DFT results

compound & space group & system & functional & remark & result & expt. \\
\hline
PtFe4Mo & F-43m, cubic & Mn at the Mo position (Mn_Mo), 1 out of 4 & r²SCAN & doubtful & lattice constant a 6.763 Å; mean distance from the doped site to its 16 nearest neighbours 2.837 Å; change in volume per atom 0.804 % & - \\
TaZr2TiSe8 & C2/m, monoclinic & - & r2SCAN+D3(BJ) & - & lattice constant a 25.39 Å; lattice constant b 3.651 Å; lattice constant c 6.329 Å & - \\
WMoS4 & Cm & Sc substituting for Mo (site 1 of 2), 1 in 6 & r2SCAN+D3(BJ) & - & lattice constant a 5.555 Å; lattice constant b 3.207 Å; lattice constant c 24.47 Å; mean distance from the doped site to its 6 nearest neighbours 2.507 Å; change in volume per atom 1.168 % & - \\
ordered Hf0.5Zr0.5STe & - & nanosheet & r²SCAN & - & lattice constant a 3.820 Å; lattice constant b 6.601 Å; height between the outermost atoms 3.751 Å & - \\
pyrite-type PdSe2 & - & O at the Se position (O_Se), 1 out of 16 & r²SCAN & - & lattice constant a 6.195 Å; mean distance from the doped site to its 4 nearest neighbours 2.525 Å; change in volume per atom -2.004 % & - \\
RhPd3Y2Ge4 & C222, orthorhombic & Co at the Pd position (Co_Pd) (4-fold site), 1 out of 9 & r²SCAN & - & lattice constant a 5.794 Å; lattice constant b 5.793 Å; lattice constant c 10.63 Å; mean distance from the doped site to its 4 nearest neighbours 2.355 Å; change in volume per atom -0.971 % & - \\
Ga3Al2P2As3 & C2 & Fe substituting for Ga (next to 3 As and 1 P), 1 in 9 & r²SCAN & - & lattice constant a 12.48 Å; lattice constant b 5.587 Å; lattice constant c 8.826 Å; mean distance from the doped site to its 4 nearest neighbours 2.407 Å; change in volume per atom -0.099 % & - \\
Ga5InPAs5 & P2, monoclinic & - & r²SCAN & - & lattice constant a 5.707 Å; lattice constant b 5.707 Å; lattice constant c 9.005 Å & - \\
PdCrP & - & (10-10) slab, thickness: approx. 11 Å & GGA-PBEsol & - & lattice constant a 3.543 Å; lattice constant b 6.308 Å; mean distance to the nearest neighbour 2.382 Å; height between the outermost atoms 9.426 Å & - \\
DyPdBi & F-43m & Pb substituting for Bi, 1 in 8 & GGA-PBEsol & - & lattice constant a 6.651 Å; mean distance from the doped site to its 4 nearest neighbours 2.869 Å; change in volume per atom 0.140 % & - \\
monoclinic TiBa2O4 & - & Hf at the Ti position (Hf_Ti), 1 out of 4 & HSE & - & lattice constant a 6.225 Å; lattice constant b 7.715 Å; lattice constant c 11.93 Å; mean distance from the doped site to its 4 nearest neighbours 1.941 Å; change in volume per atom 2.173 % & - \\
Ni2CoSi6 & C2/m, monoclinic & - & r²SCAN & - & lattice constant a 5.337 Å; lattice constant b 5.339 Å; lattice constant c 8.455 Å & - \\
CuIrBa2 & R3m, rhombohedral & Ag at the Cu position (Ag_Cu), 1 out of 7 & r²SCAN & - & lattice constant a 4.425 Å; lattice constant c 25.39 Å; mean distance from the doped site to its 3 nearest neighbours 2.721 Å; change in volume per atom 1.550 % & - \\
Al5CuTi4 & P3m1, trigonal & - & r²SCAN & - & lattice constant a 2.876 Å; lattice constant c 22.28 Å & - \\
MoTa6 & R-3m, rhombohedral & W at the Ta position (W_Ta) (next to 3 Mo and 11 Ta), 1 out of 24 & r²SCAN & - & lattice constant a 4.644 Å; lattice constant c 19.75 Å; mean distance from the doped site to its 14 nearest neighbours 3.010 Å; change in volume per atom -0.544 % & - \\
PbSnSe2 & P2/m & - & GGA-PBEsol & - & lattice constant a 8.489 Å; lattice constant b 6.019 Å; lattice constant c 9.505 Å & - \\
Ga3Rh2Sr2 & C2/m, monoclinic & Pd at the Rh position (Pd_Rh), 1 out of 8 & r²SCAN & doubtful: the cells may differ in a second way, such as a distortion that only some of them made, so their differences needn't come from the stated change & lattice constant a 11.15 Å; lattice constant b 3.976 Å; lattice constant c 7.695 Å & - \\
HRhS2 & Pmn2_1, orthorhombic & - & HSE06+D3 & - & lattice constant a 3.524 Å; lattice constant b 7.801 Å; lattice constant c 4.592 Å; density 4.421 g/cm³; mean distance to the nearest neighbour 1.841 Å; mean spacing of the layers 7.801 Å & - \\
Ni4CoFe5 & P4/mmm, tetragonal & - & GGA-PBEsol & - & lattice constant a 2.470 Å; lattice constant c 17.64 Å & - \\
BaCo2Ge2 & I4/mmm & Zn substituting for Co, 25% Zn & r²SCAN & - & lattice constant a 4.155 Å; lattice constant c 11.95 Å; mean distance from the doped site to its 4 nearest neighbours 2.494 Å; change in volume per atom 5.351 % & - \\
Pt4Rh5Ir & P4/mmm, tetragonal & Au at the Rh position (Au_Rh) (site 1 of 3), 5% Au doping & r²SCAN & - & lattice constant a 2.732 Å; lattice constant c 19.45 Å; mean distance from the doped site to its 12 nearest neighbours 2.771 Å; change in volume per atom 0.636 % & - \\
Chevrel-phase Mo6LaSe8 & - & Br at the Se position (Br_Se) (4-fold site), 1 out of 16 & r²SCAN & - & lattice constant a 9.630 Å; lattice constant c 12.03 Å; mean distance from the doped site to its 4 nearest neighbours 2.730 Å; change in volume per atom 1.080 % & - \\
brownmillerite Al2Ca2O5 & - & Mo at the Al position (Mo_Al) (6-fold site), 1 out of 8 & HSE & - & lattice constant a 14.25 Å; lattice constant b 5.550 Å; lattice constant c 5.301 Å; mean distance from the doped site to its 6 nearest neighbours 2.084 Å; change in volume per atom 3.221 % & - \\
6R-TaS2 & R3m & - & r2SCAN+rVV10 & - & lattice constant a 3.343 Å; lattice constant c 35.99 Å & a = 3.335, c = 35.85 Å (hR6, hexagonal cell) \\